{"formula": "Ga3In3Se8", "sg": "#166", "xc": "PBEsol", "density of electronic states g(E) within roughly 0.4 eV on either side of the Fermi level [states/eV per atom]": 0.268}
{"formula": "Sc4CSe3", "sg": "Cmmm", "case": "Y substituting for Sc (12-fold site), 1 in 16", "xc": "r2SCAN+D3(BJ)-ATM", "density of electronic states g(E) within roughly 0.4 eV on either side of the Fermi level [states/eV per atom]": 0.341}
{"formula": "Ni4RhSc", "sg": "#216", "case": "neutral Sc vacancy, 24-atom cell", "xc": "r²SCAN", "density of electronic states g(E) within roughly 0.4 eV on either side of the Fermi level [states/eV per atom]": 1.221, "degree of spin polarisation around EF [%]": -62.76, "total magnetic moment per cell [μB]": 12.57, "maximum site-projected spin moment [μB]": 0.745}
{"formula": "rock-salt CoO", "sg": "Fm-3m", "xc": "MVS", "density of electronic states g(E) within roughly 0.4 eV on either side of the Fermi level [states/eV per atom]": 1.224, "degree of spin polarisation around EF [%]": -99.34, "maximum site-projected spin moment [μB]": 2.720, "measured": "ordered moment 3.8 μB (NaCl type, for Co, extrapolated to 0 K)"}
{"formula": "PtIrSi", "sg": "#216", "xc": "PBEsol", "density of electronic states g(E) within roughly 0.4 eV on either side of the Fermi level [states/eV per atom]": 0.292}
{"formula": "Ti6AlAs2", "sg": "P31m", "case": "neutral As vacancy, 27-atom cell", "xc": "r²SCAN", "density of electronic states g(E) within roughly 0.4 eV on either side of the Fermi level [states/eV per atom]": 0.772}
{"formula": "Ti4GeC2P", "sg": "#187", "case": "neutral Ti vacancy (site 2 of 2), 32-atom cell", "xc": "PBEsol", "density of electronic states g(E) within roughly 0.4 eV on either side of the Fermi level [states/eV per atom]": 0.448}
{"formula": "Ru5VTa2", "sg": "#55", "case": "Ti at the vanadium position, 1 in 4", "xc": "LDA", "density of electronic states g(E) within roughly 0.4 eV on either side of the Fermi level [states/eV per atom]": 0.598}